DFT results

Compound & Space group & System & Method & Remark & Result \\
\hline
O vacancy in a stack of amorphous HfO₂ sandwiched between Ti₃AlC(001) electrodes & - & 1.8 Å from the electrode's outer plane at interface 1, at a site bonded to 1 Al + 2 Hf, 7.2×10¹³ per cm² & PBEsol & one site in one model; not checked against measurements & formation energy at the electrode's Fermi level (against O2 molecules) 5.31 eV; scavenging energy to move this site's O into the electrode (negative if favourable) (between the electrode's inner atoms) 0.97 eV; scavenging energy to move this site's O into the electrode (negative if favourable) (in a vacancy of C that the electrode already has) -0.64 eV; energy to move this site's O to the nearer interface (negative if favourable) 0.56 eV \\
3C-SiC & F4̄3m & chlorine-on-carbon substitution (Cl_C), charge +3, no free-carrier scattering & PBEsol (partly with r2SCAN force constants) + T-matrix and Boltzmann transport & the same calculation in r2SCAN missed its lab check on dopants that give free carriers; the defect's scattering is probably a little low; may not be converged in the phonon mesh; from a small supercell, whose images affect the defect strongly & lattice thermal conductivity at 300 K (1e17 defects/cm³) 482 W/(m K); lattice thermal conductivity at 300 K (1e18 defects/cm³) 471 W/(m K); lattice thermal conductivity at 300 K (1e19 defects/cm³) 400 W/(m K); lattice thermal conductivity at 300 K (1e20 defects/cm³) 236 W/(m K); lattice thermal conductivity at 300 K (1e21 defects/cm³) 110 W/(m K) \\
dissociation of adsorbed MoCl₂ into adsorbed MoCl and Cl on Mo(110) & - & - & harmonic transition-state theory on optB88-vdW//rev-vdW-DF2 & the same calculation in rev-vdW-DF2 missed its lab check on barriers & log10 of the forward rate constant in s⁻¹ (200 °C) 8.6; log10 of the forward rate constant in s⁻¹ (300 °C) 9.3; log10 of the forward rate constant in s⁻¹ (400 °C) 9.9; log10 of the backward rate constant in s⁻¹ (300 °C, per site at unit coverages) 9.9 \\
Si & - & tellurium–boron complex (Te_Si–B_Si), in its lowest form at each charge & HSE06 & a charge isn't stable at this strain & transition level above the valence band top at -2% biaxial strain in the (001) plane in the most favourable orientation (+1/0) 0.892 eV; transition level above the valence band top at +2% biaxial strain in the (001) plane in the most favourable orientation (+1/0) 0.853 eV \\
CaAg & Cmcm & - & PBEsol & not checked against measurements & product ρλ of resistivity and mean free path (constant mean free path, along a) 17.4 ×10⁻¹⁶ Ω m²; product ρλ of resistivity and mean free path (constant mean free path, along b) 16.2 ×10⁻¹⁶ Ω m²; product ρλ of resistivity and mean free path (constant mean free path, along c) 9.74 ×10⁻¹⁶ Ω m²; product ρλ of resistivity and mean free path (constant mean free path, averaged over directions) 13.5 ×10⁻¹⁶ Ω m² \\
the gas-phase reaction WH6 → WH5 + H & - & - & PBE0-D3(BJ) & not checked against measurements & bond dissociation enthalpy at 298 K 264.0 kJ/mol; reaction entropy at 298 K and 1 bar 131 J/(mol K) \\
amorphous In-Ga-Zn oxide (In:Ga:Zn = 1:1:4) & - & Ga atom (bonded to 4 O; 3.65 Å from the defect) at an O vacancy (charge +2; the missing O was bonded to 1 In and 3 Zn; nearest metals Zn at 1.9 Å, Zn at 2.1 Å, In at 2.2 Å, Zn at 2.5 Å and Zn at 3.6 Å) & r2SCAN & not checked against measurements; a learned potential made the glass; without the cell's charged background, about 0.2 eV higher per unit of positive charge; with the core hole its sign may differ & initial-state Ga 1s binding-energy shift (relative to its element's mean in the defect-free film) -0.45 eV; initial-state Ga 1s binding-energy shift (relative to the same atom without the defect) 0.11 eV \\
O vacancy in the vicinity of the a-InGaZnO₄/a-SiO₂ interface & - & 1.6 Å into the amorphous SiO2 from interface 1, at a site bonded to 2 Si + 1 Zn, Fermi level at the VBM of amorphous InGaZnO4, against O2 molecules & r2SCAN & one site in one model; a nearby site is lower; a lower state of another sort isn't counted; not checked against measurements & formation energy (charge +1) 5.34 eV \\
gas-phase reaction CrOF₄⁻ → CrF₄ + O⁻ & - & - & ωB97M-V//ωB97X-D3(BJ) & not checked against measurements; far from the other functionals; the double hybrid and the other functionals disagree & dissociation energy at 0 K 5.35 eV \\
adsorbate-free Co(0001) surface & - & ordered monolayer of the phosphonic acid C8H19O3P (R-PO(OH)2 → RPO3* + H2, R = octyl), 3.17 molecules per nm², 1 per cell & optB88-vdW on rev-vdW-DF2 geometries & not checked against measurements & reaction energy per molecule (from the uncoated surface and the gas, negative if favourable) -2.07 eV \\
gas-phase negative ion formation via e⁻ + C₂H₃Cl → CH₂CCl⁻ + H & - & parent molecule: chloroethylene & CCSD(T)//ωB97X-D3(BJ) & not checked against measurements & thermochemical threshold energy at 0 K 2.89 eV \\
am-SiO₂ with a surface OH concentration of 4.1 per nm² & - & O atom (in a molecule with no bond to the surface; bonded to H and C; donating an H bond to O) of intact adsorbed HCOOH, coverage 0.69 per nm² & PBEsol ΔSCF on r2SCAN+rVV10 geometries & its lab check passed, but had no case like this; one small patch, and a learned potential made the glass; the surface is metastable, as it has a lower form & core-level O 1s binding energy (from the vacuum level of the adsorbate-free surface, calibrated to one measured line) 540.01 eV; core-level O 1s binding-energy shift (relative to the substrate's own line) 1.84 eV \\
gas-phase dissociative ionization e⁻ + SiCl(NMe2)3 → Si(NMe2)3 + Cl⁺ + 2 e⁻ & - & - & PBE0-D3(BJ)//ωB97X-D3(BJ) & not checked against measurements & thermochemical threshold energy at 0 K 17.96 eV \\
Mo_i within the layer of freestanding monolayer MoS₂ (2H phase) under a biaxial tensile strain of 2% & - & - & rev-vdW-DF2 & - & most stable charge with Fermi level in mid gap 0.00 e \\
amorphous InGaZnO₄ quenched at 3 K/ps & - & In atom (bonded to 4 O; to 5 O without the defect; 3.79 Å from the defect) at an O vacancy (charge 0; the missing O was bonded to 1 In, 1 Ga and 2 Zn; nearest metals Ga at 1.6 Å, Zn at 1.9 Å, Zn at 2.5 Å, In at 2.5 Å and Ga at 3.5 Å) & LAK on r2SCAN geometries & such values missed their lab check, which had only other elements; a learned potential made the glass & quadrupole coupling C_Q of ¹¹⁵In 180 MHz \\
clean (001) surface of C54-TiSi₂ & - & reaction Mo(NMe2)4 → C8H23MoN4* + H* (by C-H scission; Mo(NMe2)4 = tetrakis(dimethylamido)molybdenum), 1.57 nm² cell, gas at 10 Pa & transition-state theory on r2SCAN+rVV10 & this method missed its lab check on sticking probabilities; other bonds change too; the slab has a lower form & Arrhenius activation energy of the reaction from the adsorbed state (250 °C) 0.61 eV; log10 of the prefactor of the reaction from the adsorbed state in s⁻¹ (250 °C) 12.3; log10 of the rate constant of the reaction from the adsorbed state in s⁻¹ (250 °C) 6.4; log10 of the reverse rate constant in s⁻¹ (250 °C) 11.4; log10 of the reaction probability per collision (250 °C) 0.0 \\